Simulation summary

ThSe2 (space group P21/m) by rev-vdW-DF2 => mass per unit volume 7.41 g/cm^3, ΔE vs. competing phases 35 meV atom⁻¹ [experiment: ThSe2 (Pnma): density = 8.5 g/cm³]
Cs2TeSeS (space group Cc) by r2SCAN+rVV10 => mass per unit volume 4.52 g/cm^3, ΔE vs. competing phases 3 meV atom⁻¹, cohesive energy per atom 3.01 eV per atom
tetragonal cesium lead tribromide by r2SCAN+rVV10 => mass per unit volume 4.87 g/cm^3, ΔE vs. competing phases 19 meV atom⁻¹, cohesive energy per atom 3.14 eV per atom [experiment: CsPbBr3 (orthorhombic, Pnma): density = 4.86 g/cm³]
Nd2SbTe3 (space group P-4m2) by r2SCAN+rVV10 => mass per unit volume 7.29 g/cm^3, ΔE vs. competing phases 7 meV atom⁻¹, DOS at the Fermi level 0.13 per eV per atom
2D layered perovskite caesium antimony iodide by r2SCAN+rVV10 => mass per unit volume 4.70 g/cm^3, ΔE vs. competing phases -46 meV atom⁻¹, cohesive energy per atom 2.53 eV per atom
NaSn2As2 (space group R-3m) by r2SCAN => mass per unit volume 5.23 g/cm^3, ΔE vs. competing phases -12 meV atom⁻¹, DOS at the Fermi level 0.30 per eV per atom
CaZr2N3 (space group Immm) by PBEsol => mass per unit volume 5.92 g/cm^3, DOS at the Fermi level 0.21 per eV per atom
LuBi(BO3)2 (space group R-3) by r2SCAN => mass per unit volume 6.88 g/cm^3, ΔE vs. competing phases 11 meV atom⁻¹, cohesive energy per atom 6.25 eV per atom
CaIrGeH (space group P4/nmm) by r2SCAN => mass per unit volume 7.88 g/cm^3, ΔE vs. competing phases 40 meV atom⁻¹, cohesive energy per atom 4.55 eV per atom, DOS at the Fermi level 0.18 per eV per atom
Zr3SiO8 (space group I-42m) by r2SCAN => mass per unit volume 5.53 g/cm^3, ΔE vs. competing phases 47 meV atom⁻¹, cohesive energy per atom 7.24 eV per atom
Ta2WRu (space group P4/mmm) by r2SCAN => mass per unit volume 16.51 g/cm^3, cohesive energy per atom 7.87 eV per atom, DOS at the Fermi level 0.306 per eV per atom
Zr3TlN (space group Pm-3m) by r2SCAN => mass per unit volume 8.90 g/cm^3, cohesive energy per atom 5.63 eV per atom, DOS at the Fermi level 0.846 per eV per atom
Ba4O3Te (space group Pmmm) by r2SCAN => mass per unit volume 5.63 g/cm^3, ΔE vs. competing phases 119 meV atom⁻¹, cohesive energy per atom 4.86 eV per atom
RbS3 (space group C2) by r2SCAN+rVV10 => mass per unit volume 2.54 g/cm^3, cohesive energy per atom 3.14 eV per atom
CsTlTeS2 (space group Cmc21) by r2SCAN+rVV10 => mass per unit volume 5.44 g/cm^3, cohesive energy per atom 3.00 eV per atom
CaY4Co2 (space group P-3m1) by r2SCAN => mass per unit volume 4.22 g/cm^3, ΔE vs. competing phases 46 meV atom⁻¹, cohesive energy per atom 4.02 eV per atom, DOS at the Fermi level 0.60 per eV per atom
BaTaO2N (BTON) (space group Cc) by r2SCAN => mass per unit volume 8.64 g/cm^3, ΔE vs. competing phases -40 meV atom⁻¹, cohesive energy per atom 6.75 eV per atom
Li5Al6H2F2 (space group P-3m1) by r2SCAN+rVV10 => mass per unit volume 2.23 g/cm^3, ΔE vs. competing phases 41 meV atom⁻¹, cohesive energy per atom 3.43 eV per atom, DOS at the Fermi level 0.18 per eV per atom
NbBeZnB2 (space group I-4m2) by r2SCAN => mass per unit volume 6.39 g/cm^3, cohesive energy per atom 5.02 eV per atom, DOS at the Fermi level 0.322 per eV per atom
Ga2Si4O11 (space group P1) by r2SCAN => mass per unit volume 3.05 g/cm^3, cohesive energy per atom 5.98 eV per atom
ThCl (thorium monochloride) (space group R-3m) by r2SCAN => mass per unit volume 6.81 g/cm^3, ΔE vs. competing phases 180 meV atom⁻¹, cohesive energy per atom 5.01 eV per atom, DOS at the Fermi level 0.29 per eV per atom
CrB-type HfAl (space group Cmcm) by BEEF-vdW => mass per unit volume 8.99 g/cm^3, DOS at the Fermi level 0.57 per eV per atom [experiment: density = 9.07 g/cm³ (Bf type, powder, X-ray density from cell)]
Tl2BaF4 (space group I4/mmm) by r2SCAN => mass per unit volume 6.81 g/cm^3, ΔE vs. competing phases 10 meV atom⁻¹, cohesive energy per atom 4.25 eV per atom
YAu8 (space group I4/mmm) by r2SCAN => mass per unit volume 16.55 g/cm^3, ΔE vs. competing phases 62 meV atom⁻¹, cohesive energy per atom 3.79 eV per atom, DOS at the Fermi level 0.32 per eV per atom